Calculated properties

At the rev-vdW-DF2 level, BHOH* dissociation into BH* and OH* on W(110) (remark: this method missed its lab check) shows an Ea from the adsorbed reactant of 0.96 eV. At the hybrid DFT (HSE06) level, F on O's site next to N on O's site in theta-Al2O3 (space group C2/m) (in its lowest form at each charge) (remark: not checked against measurements) shows a relaxation volume at charge -2, Fermi level at the top of the valence band of 9.6 Å³, a defect relaxation volume in charge state -2 at EF = E_CBM of -5.0 Å³, a rate of change of the formation energy with equibiaxial tensile strain in (001), charge -2, Fermi level at the top of the valence band of -205 meV/% and a dE^f/dε under [100] uniaxial tension, charge state -2, EF = EV of -60 meV/%. According to ωB97M-V//ωB97X-D3(BJ), gaseous WCl4Br (name: bromotetrachlorotungsten) (remark: not checked against measurements) has an adiabatic ionization energy (AIE) of 8.75 eV, an EA_v of 3.31 eV, an adiabatic electron affinity (AEA) of 3.63 eV and a vertical detachment energy (VDE) of the anion of 3.84 eV. At the r²SCAN + T-matrix and Boltzmann transport level, a rhodium substitutional in diamond-cubic Ge (net charge -1 per defect, number density 1 x 10^20/cm^3, scattering by free charge carriers excluded) (remark: this method missed its lab check on dopants that give free carriers; rough, as its electronic state depends on the k-points) shows a LTC at 300 K with the defect modelled solely by its mass difference ΔM of 56.8 W/m·K and a κL (300 K, defect IFC perturbation only) of 23.7 W/m·K.